Computed values

Task: estimate the HSE06+D3(BJ) result for C₁₃H₉NSe (P2₁2₁2₁) (at a pressure of 4 GPa) (remark: doubtful: the cell isn't fully relaxed; without LO-TO splitting).
Answer: highest Γ-point phonon frequency 3284 1/cm

Task: estimate the MACE-MPA-0 (machine-learned potential) result for YMn₂P₂ (I4/mmm) (remark: without LO-TO splitting).
Answer: highest Γ-point phonon frequency 311 1/cm

Task: estimate the HSE result for CdCrSi₄O₁₀ (P4/ncc) (remark: without LO-TO splitting).
Answer: highest Γ-point phonon frequency 1294 1/cm

Task: estimate the PET-OMat-S (machine-learned potential) result for Ta₂NbN₃ (P6̄) (remark: without LO-TO splitting).
Answer: highest Γ-point phonon frequency 650 1/cm